DFT results

H interstitial near the amorphous Al2O3/amorphous SiO2 interface, 4.9 Å deep in the amorphous Al2O3 measured from interface #2, number of bonds: 1 to O for charge +1 e, 2 to Al for charge -1 e / DFT-HSE06 (remark: one site in one model) / net magnetic moment (spin only) in charge state -1: 0.00 μB / shortest bond distance from the H atom, to a neighbouring Al, charge state -1: 1.617 Å / IAO charge of the H atom, charge state -1: -0.25 e
bare Si(111), with adatoms and rest atoms (2×2) / r²SCAN+rVV10 (remark: a thin slab's edges, which may be those of its other face) / E_VBM vs. vacuum level: -5.08 eV / conduction band edge position with respect to the vacuum level: -4.40 eV
gas-phase dissociation AlMe2(hfac) → AlMe2 + hfac, hfac: hexafluoroacetylacetonato / B2GP-PLYP-D3(BJ)//ωB97X-D3(BJ) (remark: not checked against measurements) / dissociation energy at 0 K: 6.15 eV
missing O atom near the interface of amorphous SiO2 with amorphous InGaZnO4, atomistic model 2, 1.8 Å into the amorphous SiO2 from interface 1, total charge 0, reaction: Si-Si + H2O → Si-OH + H-Si / r²SCAN+rVV10 + transition-state theory with a kT/h prefactor (remark: one path at one site in one model; the bonds that change differ from those named; may include a change elsewhere in the stack; more than one step, with one saddle converged; not checked against measurements) / log10 kf (kf in s⁻¹, ZPE-corrected) at 125 °C: 8.6 / log10 kf (kf in s⁻¹, ZPE-corrected) at 400 °C: 10.6 / common logarithm of the zero-point-corrected back-reaction rate in s⁻¹ at 125 °C: -21.1 / common logarithm of the zero-point-corrected back-reaction rate in s⁻¹ at 400 °C: -7.0
amorphous SiCN:H with a hydrogen content of 21 at.% (simulation cell Si46N32C26H28), one NO molecule, guest in the most stable position of one cell, its centre 2.41 Å from the nearest atom of the empty glass, nearest guest–host pair O–H at 2.35 Å / r²SCAN on r²SCAN+rVV10 geometries (remark: not checked against measurements; the glass is a bond-switching model; the search can miss sites where the gas takes an electron or reacts; for the intact gas, which may also react with the glass) / E_sol (vs. free gas, < 0 if bound): -0.11 eV
SiC (polytype 3C, space group F-43m, dopant Sb, Si-site dopant occupancy 6.25%, concentration 3.0×10²¹ cm⁻³), periodic dopant array, charge state q = 0, cell fixed to the undoped r2SCAN lattice, local symmetry -43m / DFT-r2SCAN (remark: not checked against measurements) / mean nearest-neighbour distance of antimony: 2.060 Å / Sb off-center displacement: 0.00 Å / avg. NN bond length of the replaced host atom (undoped): 1.887 Å
TiO2/SnO2 superlattice (rutile phase, (001) stacking), 5 and 1 cation planes in turn, stress-free, space group Cmcm, the ideal rutile cell's axes a ≤ b, single domain at 0 K and fixed strain / DFT (LDA) (remark: the same calculation in r2SCAN+rVV10 missed its lab check; the rutile cell can't hold a distortion that may lower it; undoped rutile TiO2 comes out much too soft) / average total (electronic + ionic) dielectric constant: 225 / cross-plane static dielectric constant κ: 218 / static relative permittivity along the a axis: 229 / static relative permittivity along the b axis: 229 / static dielectric tensor component εcc: 218
aqueous-phase splitting by the OH⁻ ion of the Al–N linkage in the [Al(OH)3–NH2]⁻ cluster representing AlN at high pH, hydrolytic pathway, 1 M etchant, 3 added explicit waters / ωB97M-V/C-PCM//B3LYP-D4 (remark: this method missed its lab check; the change with temperature is unreliable; continuum solvation is poor at so high a charge; the metal has fewer neighbors than in many solids, so may react far more easily than its film; the metal may hold too few waters; ωB97M-V's barriers on metals are below measured ones) / log10 k (Eyring, per bond, k in s⁻¹, 80 °C, 1 M etchant): 10.7
khatyrkite (copper dialuminide), cobalt on the aluminum site / RPBE (remark: not checked against measurements) / defect relaxation volume: -7.6 Å³ / on-site magnetic moment of the solute: 1.0 μB / defect-induced change in total magnetic moment: 1.0 μB / slope of the defect formation energy versus biaxial strain in the (001) plane (tensile positive): 8 meV/% / strain coefficient of the formation energy for uniaxial stress along [100], tension positive: 3 meV/%
heavily zinc-doped InAs (F-43m, 1.1×10²¹ dopant atoms/cm³ on 6.25% of the indium sites), periodically repeated neutral impurity, at the pure host's r2SCAN+rVV10 lattice constants, SOC not included / LAK on r²SCAN geometries (remark: the same calculation in HSE06 missed its lab check) / calculated band-gap change ΔEg for jellium hole doping of the pure host to the same carrier concentration: 0.009 eV / optical bandgap increase of the undoped host with as many holes in a homogeneous neutralizing background: 0.541 eV / optical effective mass m*_opt of the dopant-free host with as many holes and a uniform neutralizing background: 0.521 m_e / unscreened plasma energy of the undoped host at the same hole concentration with a jellium background: 1.72 eV
aqueous-phase hydrolysis of the Si-N linkage by H3O⁺ in the Si(NH2)3-NHSi(CH3)3 cluster representing SiCN, 3 additional explicit water molecules, 1 M etchant, associative mechanism / r²SCAN-D4/SMD//B3LYP-D4 (remark: this method missed its lab check) / Gibbs free energy of the reactant complex relative to the separated reactants at 25 °C: -31.8 kJ mol⁻¹ / Gibbs energy of activation Δ‡G for TS1 measured from the isolated reactants (formation of the Si-O bond, 25 °C): -15.0 kJ mol⁻¹ / Gibbs free energy at 25 °C of adduct intermediate Int1 referenced to the infinitely separated reactants: -21.7 kJ mol⁻¹ / free energy of the hydrogen-transfer transition state TS2 with respect to the isolated reactants at 25 °C: -13.3 kJ mol⁻¹ / ΔG of the second intermediate vs. separated reactants (adduct, 25 °C): -16.5 kJ mol⁻¹ / Gibbs free energy change at 25 °C from the separated reactants to the third transition state (2 H transfers): -20.8 kJ mol⁻¹
Mg and Ta co-doped wurtzite AlN (25% and 12.5% of cation sites, respectively), +3% biaxially strained (0001) film, disorder represented by a single Al30Mg12Ta6N48 SQS, concerted polarization flip through the flat-layered hexagonal structure / DFT-PBEsol (remark: the same calculation in r2SCAN+rVV10 missed its lab check; real films switch at far lower fields) / forward intrinsic coercive field (maximum-slope estimate from the switching path): 4.1 MV/cm / intrinsic Ec from the steepest slope of the path (backward): 3.3 MV/cm
the reaction SiClN(CH3)2* → N(CH3)2* + SiCl* on Si-terminated TiSi(210) (axes b < c < a) / harmonic transition-state theory on optB88-vdW//rev-vdW-DF2 (remark: the same calculation in rev-vdW-DF2 missed its lab check on barriers; the saddle has no imaginary mode on a rigid slab) / decadic logarithm of the forward rate coefficient in s⁻¹ at 200 °C: 3.3 / decadic logarithm of the forward rate coefficient in s⁻¹ at 300 °C: 5.2 / decadic logarithm of the forward rate coefficient in s⁻¹ at 400 °C: 6.5 / log10(k_rev/s⁻¹) at 300 °C, per site at unit coverages: 9.5
reaction Mo(OH)* + H* → Mo* + H2O* on Mo/N-terminated β-Mo2N(001) / optB88-vdW//rev-vdW-DF2 (remark: this method puts whole depositions too far uphill) / ΔE of reaction with adsorbates at infinite separation: 1.33 eV
a 2-atom Cu cluster on monolayer h-BN, lowest form found, unreacted with the surface / r²SCAN+rVV10 (remark: this method missed its lab check) / energy per atom to break the cluster up completely into isolated adatoms on the surface: 1.08 eV / detachment energy of one atom to an isolated adatom: 2.16 eV / energy per metal atom referenced to the bulk phase of the metal: 2.48 eV / average binding energy per atom of the supported cluster, free-atom reference (positive = bound): 1.65 eV
gaseous RhBr2, name: rhodium dibromide / ωB97M-V//ωB97X-D3(BJ) / ground-state 2S + 1 value: 4
CH2CHC(O)CHCCHC(ads) on Ni(111) / rev-vdW-DF2 (remark: this method missed its lab check) / formation energy referenced to gas-phase CH4, H2O and H2: 7.76 eV
unsupported (100) nanosheet comprising 6 cationic layers of m-ZrO2 (P21/c), adsorbate density 2 NH3/28 Å² on each face / r²SCAN+rVV10 (remark: not checked against measurements) / average bond length in cation layer 1 from the surface (averaged over both surfaces): 2.157 Å / average bond length in cation layer 2 from the surface (averaged over both surfaces): 2.141 Å / average bond length in cation layer 3 from the surface (averaged over both surfaces): 2.144 Å
one Al atom on free-standing monolayer 1H-WSe2 with a vacancy of one W and all its six Se neighbours, where it lands / r²SCAN+rVV10 / electrons lost by Al according to Bader charge analysis: 0.55 e / Hirshfeld magnetic moment of Al: 0.01 μB / total magnetic moment: 3 μB / closest Al–W distance: 3.02 Å
aqueous conversion of [MoO2(C4H4O6)(OH)(H2O)]⁻ (distorted octahedral, singlet, ligand bound by 1 alcohol O and 1 carboxyl O, protonated at alcohol O and carboxyl O) to [MoO2(C4H4O6)(OH)]⁻ (octahedral, singlet, ligand bound by 1 alcohol O and 2 carboxyl O, protonated at alcohol O and carboxyl O), balanced by liquid water; ligand, in any protonation state: L-tartrate / LC-ωPBE-D3(BJ)/SMD//B3LYP-D4 with no outer waters (remark: not checked against measurements) / ΔG°(25 °C): -6.5 kJ mol⁻¹
gaseous SiHMe(OEt), name: ethoxohydrido(methyl)silicon / ωB97M-V//ωB97X-D3(BJ) / energy change on structural relaxation of the cation after vertical ionization: -1.18 eV / energy change on structural relaxation of the anion after vertical electron attachment: -0.67 eV
Cr substitutional at the Se site of freestanding single-layer 2H-WSe2 / DFT-HSE06 (remark: such sites, shapes and spins missed their lab check) / total magnetic moment (spin only) in charge state +1: 5 μB / distance from Cr to the nearest W atom, charge state q = +1: 2.88 Å / Bader charge of Cr for the defect in charge state +1: 0.68 e / distance from Cr to the nearest W atom, charge state q = 0: 2.73 Å / Bader charge of Cr for the defect in charge state 0: 0.65 e / distance from Cr to the nearest W atom, charge state q = -1: 2.72 Å
monoclinic hafnium dioxide, defect pair of a vacant oxygen site and indium on the hafnium site, oxygen site having 3 hafnium neighbours, mean distance 2.08 Å, excess of spin-up over spin-down worth 0 μB at charge -1 and 1 μB at charge -2 / DFT-HSE06 (remark: the host also self-traps holes; such energies were too low in their lab check) / vertical PL energy, valence band hole captured by the defect at q = -2: 4.59 eV
clean NiAl(110) surface, Al atom (bonded to 2 C and Cl, and to Ni of the surface) of intact adsorbed AlMe2Cl, 1.08 nm⁻² coverage / RPBE ΔSCF on r²SCAN+rVV10 geometries (remark: its lab check passed, but had no case like this) / ΔBE(Al 2p3/2) vs. the substrate peak: 0.06 eV